clean Si(001)-2×1, with its top layer of Sb, neutral Sb atom on Si's site, 2.36 nm² cell by RPBE//r2SCAN+rVV10 (remark: r2SCAN+rVV10 missed its lab check) => segregation energy from the ninth atomic layer to the second atomic layer (negative if favourable) -0.23 eV, segregation energy from the ninth atomic layer to the third atomic layer (between the dimer rows) (negative if favourable) -0.06 eV, segregation energy from the ninth atomic layer to the fourth atomic layer (between the dimer rows) (negative if favourable) -0.07 eV, segregation energy from the ninth atomic layer to the fourth atomic layer (under a dimer row) (negative if favourable) 0.08 eV, segregation energy from the ninth atomic layer to the sixth atomic layer (negative if favourable) -0.01 eV
clean 2×1 Si(001) with all top-layer sites occupied by phosphorus, neutral Ge atom on Si's site, in-plane supercell area 2.36 nm² by HSE06-D3(BJ)//r2SCAN+rVV10 (remark: r2SCAN+rVV10 missed its lab check) => segregation energy from the ninth atomic layer to the second atomic layer (negative if favourable) 0.02 eV, segregation energy from the ninth atomic layer to the third atomic layer (between the dimer rows) (negative if favourable) -0.08 eV, segregation energy from the ninth atomic layer to the third atomic layer (under a dimer row) (negative if favourable) 0.09 eV, segregation energy from the ninth atomic layer to the fourth atomic layer (between the dimer rows) (negative if favourable) -0.06 eV, segregation energy from the ninth atomic layer to the fourth atomic layer (under a dimer row) (negative if favourable) 0.06 eV, segregation energy from the ninth atomic layer to the sixth atomic layer (negative if favourable) 0.00 eV
clean Si(001)-2×1, with its top layer of P, neutral Sn atom on Si's site, A_cell = 2.36 nm² by rev-vdW-DF2//r2SCAN+rVV10 (remark: r2SCAN+rVV10 missed its lab check) => segregation energy from the ninth atomic layer to the second atomic layer (negative if favourable) -0.56 eV, segregation energy from the ninth atomic layer to the third atomic layer (between the dimer rows) (negative if favourable) -0.46 eV, segregation energy from the ninth atomic layer to the fourth atomic layer (between the dimer rows) (negative if favourable) -0.32 eV, segregation energy from the ninth atomic layer to the fourth atomic layer (under a dimer row) (negative if favourable) 0.25 eV, segregation energy from the ninth atomic layer to the sixth atomic layer (negative if favourable) -0.02 eV
clean 2×1 Si(001) with all top-layer sites occupied by phosphorus, neutral As atom on Si's site, in-plane supercell area 2.36 nm² by rev-vdW-DF2//r2SCAN+rVV10 (remark: r2SCAN+rVV10 missed its lab check) => segregation energy from the ninth atomic layer to the second atomic layer (negative if favourable) -0.04 eV, segregation energy from the ninth atomic layer to the third atomic layer (between the dimer rows) (negative if favourable) 0.05 eV, segregation energy from the ninth atomic layer to the third atomic layer (under a dimer row) (negative if favourable) -0.12 eV, segregation energy from the ninth atomic layer to the fourth atomic layer (between the dimer rows) (negative if favourable) 0.06 eV, segregation energy from the ninth atomic layer to the fourth atomic layer (under a dimer row) (negative if favourable) -0.03 eV, segregation energy from the ninth atomic layer to the sixth atomic layer (negative if favourable) 0.01 eV